Computed values

Formula & Symmetry & Case & Functional & Remark & Result \\
\hline
gas-phase reaction SbH2(NiPr2) → SbH2 + NiPr2 & - & - & CCSD(T)//PBE0-D3(BJ) & not checked against measurements & reaction enthalpy for bond cleavage at 298 K 198.3 kJ mol⁻¹ \\
an isolated pair of neutral Be and Ti atoms & - & lowest electronic state found, relative to the separate atoms & scalar-relativistic r2SCAN & not checked against measurements & interaction energy ΔE_int at 0.07 Å 11168.7 eV; interaction energy ΔE_int at 0.1 Å 6603.8 eV; interaction energy ΔE_int at 0.125 Å 4652.7 eV; interaction energy ΔE_int at 0.15 Å 3450.0 eV; interaction energy ΔE_int at 0.2 Å 2071.7 eV; interaction energy ΔE_int at 0.25 Å 1321.5 eV \\
antiperovskite AlLa3N & Pm-3m & DFT-r2SCAN optimised crystal structure & HSE06 + Boltzmann transport with a constant mean free path & the same calculation in r2SCAN missed its lab check; without dispersion, so weakly bound layers or chains may lie too far apart & apparent carrier density 1/(e·abs(⟨R_H⟩)) at 295 K 1.77 ×10²² cm⁻³; Hall mobility per nanometre of carrier mean free path (T = 295 K) 1.42 cm²/(V s) \\
bare Cu(111) & - & reaction [C2F3O2]* + HfCp(NMe2)3 → NMe2* + [C2F3O2]Hf(C5H5)(NMe2)2* (HfCp(NMe2)3 = (cyclopentadienyl)tris(dimethylamido)hafnium) at a full inhibitor layer of CF3COOH (bound by CF3COOH → C2O2F3* + ½ H2; 6.1 per nm²), 1.48 nm² cell & rev-vdW-DF2//r2SCAN+rVV10 & not checked against measurements; a surface atom is drawn up, over an unknown barrier; an unconfirmed saddle; its electronic state is in doubt; the adsorbed precursor is ionized, so this holds only at about one per cell & activation energy from the adsorbed state 2.17 eV \\
reaction CHNH* → CNH* + H* on Si-terminated ZrSi2(021) (axes c < a < b) & - & - & RPBE//rev-vdW-DF2 & not checked against measurements & ΔE_rxn (species adsorbed separately) 0.52 eV \\
gaseous RhCl2(OH)⁻ & - & doublet, anion of: dichloro(hydroxo)rhodium & B2GP-PLYP-D3(BJ)//ωB97X-D3(BJ) & - & electronic energy of the quartet relative to the doublet 0.35 eV \\
β-Ga2O3 & C2/m & Au on Ga's site, octahedral Ga site, charge +2 & DFT-r2SCAN & - & smallest eigenvalue of the on-site force-constant matrix of Au 40.3 eV/Å²; middle eigenvalue of the on-site force-constant matrix of Au 49.0 eV/Å²; on-site IFC of Au (stiffest axis) 52.1 eV/Å² \\
amorphous In-Zn oxide (In:Zn = 1:2) & - & O atom (neighbours Zn at 1.97 Å (which has 4 O), Zn at 2.02 Å (4 O), Zn at 2.03 Å (4 O), In at 2.10 Å (4 O); 3.08 Å from the defect) at an O vacancy (charge +1; the missing O was bonded to 1 In and 3 Zn; nearest metals Zn at 1.7 Å, In at 1.8 Å, Zn at 2.2 Å, Zn at 2.7 Å and In at 3.2 Å) & HSE06 on r2SCAN geometries & not checked against measurements; a learned potential made the glass; it may ionize in a larger cell; this form is never the stable one in HSE06 & contact hyperfine parameter for O-17 -73.0 MHz; smallest-magnitude principal component of the oxygen-17 hyperfine interaction -58.0 MHz; principal ¹⁷O HFCC (middle in magnitude) -58.0 MHz; ¹⁷O hyperfine tensor eigenvalue of greatest magnitude -104 MHz \\
amorphous InGaZnO4 & - & Zn atom (neighbours O at 1.89, 2.01 and 2.10 Å; H at 1.66 Å; nearest metal Ga at 3.02 Å; 1.66 Å from the defect) at an O vacancy holding one H (charge -1; as H on metal; the missing O was bonded to 1 Ga and 2 Zn; nearest metals Ga at 1.8 Å, Zn at 2.1 Å, In at 2.5 Å, Zn at 3.0 Å and Zn at 3.4 Å) & HSE06 on r2SCAN geometries & such values missed their lab check; a learned potential made the glass; metals trap two of the electrons, and in HSE06 such forms are almost never as stable as charge +1; includes a lasting rearrangement of the glass & electric quadrupole interaction constant C_Q(⁶⁷Zn) -23.1 MHz; EFG asymmetry parameter η 0.68 \\
AlAs & - & O on the As site, ground-state structure at each charge state q & DD-r2SCAN & not checked against measurements & minimum principal component of the elastic dipole tensor, charge state -1, Fermi level at the valence band maximum (positive for expansion) -18.6 eV; intermediate principal value of the force dipole tensor (elastic dipole, positive for dilation of the crystal) in the -1 charge state, E_F at the valence band top -15.4 eV; maximum eigenvalue of the elastic dipole tensor P_ij for q = -1 and E_F = E_VBM (positive = expansive) -1.9 eV \\
(101) surface of α-cristobalite SiO2 with 4.9 F/nm² & - & ligand transfer F* + AlCl(CH3)2 → Cl* + AlF(CH3)2, which hands Cl to a top Si atom (originally bonded to 3 O and 1 F), cell area 1.63 nm² & r2SCAN+rVV10 & this method missed its lab check on barriers; a higher saddle may lie on the way; the by-product is still bonded; the saddle covers only part of the step & barrier for the reverse step, starting from the adsorbed products 0.18 eV \\
reaction Ru(C6H6)(chd)(g) + 6 AlH3(N(CH3)3)(g) → RuAl6(s) + 2 C6H6(g) + 6 N(CH3)3(g) + 10 H2(g) & - & chd: 1,3-cyclohexadiene & rev-vdW-DF2 & this method missed its lab check, putting depositions too far uphill & ΔE_elec of reaction -3.14 eV; reaction Gibbs energy at 200 °C with all gaseous species at partial pressures of 1 bar -10.07 eV; reaction Gibbs energy at 300 °C with all gaseous species at partial pressures of 1 bar -11.39 eV; reaction Gibbs energy at 400 °C with all gaseous species at partial pressures of 1 bar -12.72 eV \\
(-111) facet of monoclinic HfO2 hydroxylated to 2.3 terminal and 2.3 bridging OH sites per nm² & - & band of the Zn-O stretch of O bonded to two Hf and Zn (mixed with the motion of the slab's own bonds; 2 modes per cell) at the reacting site after the step O-H* + ZnEt2 → O-ZnEt* + C2H6, simulation cell of 1.3 nm² & rev-vdW-DF2 & such values missed their lab check in r2SCAN+rVV10; the product may have lower forms; less sure, as it couples to atoms that were held & intensity-weighted mean harmonic frequency 666 cm⁻¹ \\
a-InZnO (In:Zn = 1:3) & - & O atom (bonded to 2 In and 2 Zn; 3.80 Å from the defect) at an O vacancy holding two H (charge +2; as one H on metal and a hydroxyl; the missing O was bonded to 1 In and 3 Zn; nearest metals Zn at 2.0 Å, Zn at 2.3 Å, Zn at 2.4 Å, In at 2.4 Å and Zn at 3.2 Å) & DFT-r2SCAN & such values missed their lab check; a learned potential made the glass & ¹⁷O QCC (C_Q) -2.11 MHz; EFG asymmetry parameter η 0.35 \\
W (110), bare & - & reaction SiH2(NEt2)2 → SiH2(NEt2)* + NEt2* (SiH2(NEt2)2 = bis(diethylamino)silane) at a full inhibitor layer of (dimethylamino)trimethylsilane (bound by SiMe3(NMe2) → SiC5H14N* + ½ H2; 2.0 per nm²), supercell area of 1.48 nm² & optB88-vdW//r2SCAN+rVV10 & not checked against measurements; other bonds change too; the inhibitors move aside, over an unknown barrier & final-state energy with products adsorbed, relative to reactants at infinite separation -1.27 eV \\
amorphous mixed oxide of indium, gallium and zinc in the atomic proportions 4:2:3 & - & O atom (bonded to 3 In and 1 Ga; 3.91 Å from the defect) at interstitial H (charge -1; as H on metal; nearest metals Zn at 1.7 Å, Zn at 1.8 Å, In at 2.4 Å, In at 3.2 Å and Ga at 3.2 Å) & DFT-r2SCAN & not checked against measurements; a learned potential made the glass; usually not the lowest form at this charge; includes a lasting rearrangement of the glass; without the cell's charged background, about 0.2 eV higher per unit of positive charge; with the core hole its sign may differ & O 1s binding energy shift without final-state effects, relative to the O average in the defect-free film 0.38 eV; initial-state oxygen 1s core-electron binding energy minus that of the same atom without the defect 0.07 eV \\